First-principles data

Calculations on the (201) surface of Ca2VO4 in Pbam (ending in Ca over O, from the bulk band edges) with HSE06 yield an ionization potential (IP) of 4.37 eV.
With r²SCAN, we obtain for a triclinic Mg₂B₂O₅(101̄) slab (outermost layer O, subsurface Mg) a filled surface-state level above Ev of 0.54 eV, a depth of empty surface states below the conduction band minimum of 0.87 eV and a mean of the two principal surface stresses (tension positive) of 0.9 N/m.
With r²SCAN+rVV10, we obtain for a Sb₁₆Te₃(101̄4) slab in No. 166 (outermost layer Sb, subsurface Sb, Sb, Te and Sb and, on the other side, outermost layer Te, subsurface Sb) an averaged surface energy E_surf of 0.49 J/m² and an isotropic part of the mean tensile surface stress of 0.9 N/m.
Calculations on a BaAg₂SnSe₄(010) slab in No. 23 (outermost layer 2 Se, subsurface BaAg₂Sn) with r²SCAN+rVV10 yield a surface formation energy of 0.39 J/m².
Calculations on a substitutional gallium impurity at the magnesium site adjacent to a substitutional boron impurity at the magnesium site in MgO in No. 225 with HSE06 (remark: B_Mg–Ga_Mg(-2) has rearranged away from the named sites) yield an association energy (positive means attraction) for (B_Mg-Ga_Mg)⁻² from B_Mg⁻¹ + Ga_Mg⁻¹ of 1.49 eV.
With r²SCAN, we obtain for a Zr₃Ru₄In(0001) slab in No. 166 (outermost layer Ru, subsurface Zr) an electron work function of 3.89 eV.
With DD-RSH-CAM, we obtain for a substitutional nitrogen impurity at the oxygen site in double perovskite Ba₂InTaO₆ (remark: further charges may be stable) a trap level Et − Ev (+3/+2) of 1.38 eV, a trap depth Ec − Et (+3/+2) of 5.78 eV, a trap level Et − Ev (+2/+1) of 2.27 eV, a trap depth Ec − Et (+2/+1) of 4.88 eV, a trap level Et − Ev (+1/0) of 2.42 eV and a trap depth Ec − Et (+1/0) of 4.73 eV.
With r²SCAN, we obtain for a randomly mixed alloy of Mn₀.₇₅Ga₀.₂₅Pd₂ in No. 62 a heat of mixing of 10.2 meV per atom, an interaction parameter Ω of 0.164 eV per shared site, a ρ of 10.17 g/cc and an excess volume over the linear Vegard interpolation between end members of 0.0 %.
With r²SCAN+rVV10 with HSE06 band edges, we obtain for an interstitial hydrogen atom in AlSb in No. 216 a zero-phonon energy for hole capture at a centre of charge 0 of 1.07 eV, a lattice relaxation energy for hole capture by the 0 charge state of 0.35 eV, a mean energy of the phonons coupled to hole capture by a centre of charge 0 of 145 meV, a classical barrier for nonradiative hole capture in charge state 0 of 0.38 eV, a free-to-bound emission peak (radiative hole capture, initial q = 0) of 0.72 eV and an emission FWHM at 300 K for hole capture in charge state 0 of 0.53 eV.
Calculations on a vacancy on the gallium sublattice in Zn₂GaO₂N in No. 36 with r²SCAN with HSE06 band edges yield a trap level Et − Ev (+1/-1) of 1.89 eV and a trap depth Ec − Et (+1/-1) of 0.74 eV.
With r²SCAN, we obtain for a LiLa₂SbO₆(010) slab in No. 14 (outermost layer O, subsurface O) a filled surface-state level above Ev of 0.41 eV, a depth of empty surface states below the conduction band minimum of 0.76 eV and a mean of the two principal surface stresses (tension positive) of -0.3 N/m.
Calculations on a substitutional fluorine impurity at the oxygen site in ilmenite-type TiSnO₃ (under the most favorable growth conditions for the defect) with r²SCAN+rVV10 with HSE06 band edges yield a defect formation energy at mid-gap of 0.47 eV.
Calculations on Ge₃As₂P in No. 12 with HSE06 yield a calculated Eg (1L) of 2.22 eV.
With r²SCAN, we obtain for a small electron polaron in Ag₂GaAlO₄ in No. 164 (remark: no self-trapped carrier was found) an energy gain upon self-trapping of 0.00 eV.
Calculations on a ScSe₅(021) slab in No. 63 (outermost layer half a plane of Se, subsurface Se) with r²SCAN+rVV10 yield an out-of-plane displacement of outer selenium atoms (positive away from the slab centre) of -0.28 Å.
With HSE06, we obtain for a substitutional carbon impurity at the oxygen site in calcite-type InBO₃ (remark: further charges may be stable) a trap level Et − Ev (+4/+2) of 1.30 eV, a trap depth Ec − Et (+4/+2) of 3.40 eV, a trap level Et − Ev (+2/+1) of 2.32 eV, a trap depth Ec − Et (+2/+1) of 2.38 eV, a trap level Et − Ev (+1/0) of 2.68 eV and a trap depth Ec − Et (+1/0) of 2.02 eV.
Calculations on an YGe₃(131) slab in No. 63 (outermost layer 2 Ge, subsurface Ge) with r²SCAN yield a surface formation energy of 0.91 J/m².
With r²SCAN+U, we obtain for a NbVF₆(011) slab in No. 2 (outermost layer F, subsurface 2 F, from the bulk band edges) a conduction band minimum below the vacuum level of 4.30 eV.
Calculations on Mg on Ga's site in InGa3As4 in P-43m (in the growth that favours it most) with r²SCAN+rVV10 with HSE06 band edges yield a defect formation energy at mid-gap of 0.36 eV.
Calculations on a substitutional calcium impurity at the gallium site adjacent to a substitutional carbon impurity at the nitrogen site in wurtzite GaN with HSE06 (remark: C_N–Ca_Ga(+4) may not be converged; the host may rearrange around C_N(+3)) yield an association energy (positive means attraction) for EF at the VBM of 3.54 eV.
With r²SCAN+U+rVV10, we obtain for KHgCoCl6 in C2 a net spin moment of 0.00 Bohr magnetons per atom.
With r²SCAN, we obtain for a K₂Cu₃(SeO₃)₄(010) slab in No. 2 (outermost layer K, subsurface O, from the bulk band edges) a conduction band minimum below the vacuum level of 3.87 eV.
With r²SCAN, we obtain for a La₁₁Y₅O₂₄(001) slab in No. 5 (outermost layer LaO₂, subsurface Y₂O₂, LaO₂ and LaO₂, from the bulk band edges) a conduction band minimum below the vacuum level of 1.22 eV.
Experiment gives GaAs (F-43m) a defect level above the valence band of 78 meV (for B, acceptor, B on As site, 0/- transition), a defect level above the valence band of 203 meV (for B, double acceptor, second level, B on As site) and a defect level above the valence band of 78 meV (for B, double acceptor, first level, B on As site). Calculations on a substitutional boron impurity at the arsenic site in zinc-blende GaAs in No. 216 with r²SCAN with HSE06 band edges (remark: further charges may be stable) yield a trap level Et − Ev (0/-1) of 0.03 eV, a trap depth Ec − Et (0/-1) of 1.32 eV, a trap level Et − Ev (-1/-2) of 0.12 eV and a trap depth Ec − Et (-1/-2) of 1.23 eV.